DFT results

Calculations on a Rh3 Ti1 Zr2(001) slab [Immm] with PET-MAD, on structures that it relaxed and DFT didn't (remark: on (001), next to Rh and Zr) yield a barrier to splitting adsorbed CO by a learned potential, which relaxed the structures of 1.18 eV, a transition-state energy for splitting CO by a learned potential, which relaxed the structures of -0.45 eV and an energy of CO's fragments side by side by a learned potential, which relaxed the structures of -1.78 eV.